- Mn$_3$Nb$_2$Ge [P6$_3$/mmc]: DFT (LDA) density of electronic states g(E) within roughly 0.4 eV on either side of the Fermi level 1.180 states/eV per atom, near-E$_F$ spin polarization 37.67 %, largest local magnetic moment (spin contribution) 0.861 μB
- Ru$_2$LaGeSi(100) [I4mm], 6.3 Å thin film: DFT-PBEsol surface energy per unit area 2.08 J/m2
- SnAgFrF$_6$ [P312]: DFT-HSE06 E$_{form}$ -2.41 eV atom⁻¹
- YMnSi [Pnma], neutral Y vacancy, 24-atom cell, from the pure elements: DFT-HSE06 (remark: doubtful: it includes the strain energy of another functional's geometry) E$_{form}$ 3.07 eV